Within HSE06, a Zr atom (bonded to 7 O at 2.04 to 2.36 Å; 0.3 Å into the amorphous Hf0.5Zr0.5O2 from the interface) in a stack of a-Hf0.5Zr0.5O2-coated a-SiO2 (remark: one small model of the interface) is found to have an intrinsic-atomic-orbital (IAO) charge of Zr (ground state) of 1.69 e.